First-principles data

reaction Ru(Cp)* + H* → Ru* + CpH* on Al-terminated RuAl(100) by optB88-vdW//rev-vdW-DF2 (remark: the same calculation in rev-vdW-DF2 missed its lab check; the saddle is only one stage's, and another may be higher; DFT didn't follow the whole path; the saddle is mainly another motion than the bond's breaking) => activation energy Ea (reference: reactants adsorbed separately) 2.33 eV